DFT results

Task: estimate the r²SCAN on r²SCAN+rVV10 geometries result for a surface Ta atom (bonded to H and 5 N; 0.5 Å below the adsorbate-free surface's top heavy atom) beside reacted SiHMe3 (split into C3H9Si (on N) and H (on Ta)) on distorted, bare (100) slab of cubic TaN (0.65 nm⁻² coverage) (remark: the thin slab distorts; the surface is metastable, as it has a lower form; other products may be lower).
Answer: Bader charge of Ta (ground state) 1.79 e and Bader charge of Ta (with the core hole, counting its charge) 1.23 e

Q: What does DFT-r2SCAN give for a Ta atom (bonded to 5 N at 2.06 to 2.55 Å and 1 Hf at 3.30 Å; in the electrode's outer plane) in a stack of (001)-oriented monoclinic HfO<sub>2</sub> between (001)-oriented TaN electrodes (remark: one small model of the interface; the stack has a lower, rebuilt form)?
A: The Bader charge of Ta (ground state) is 1.51 e.